At the optB88-vdW level, cubic Co21Ga2B6 (space group Fm-3m) shows an electronic DOS in a window of about ±0.4 eV centered on the Fermi energy of 1.222 states/eV per atom, an electron spin polarization in an energy window around EF of -33.41 % and a largest on-site spin moment of 1.382 Bohr magnetons.
According to DFT (PBEsol), orthorhombic Ca6Zn5Sn (space group Immm) has an electronic DOS in a window of about ±0.4 eV centered on the Fermi energy of 0.573 states/eV per atom.